Calculated properties

Li9MoTc7O32 in Amm2 by r2SCAN -> energy of formation -1.85 eV/atom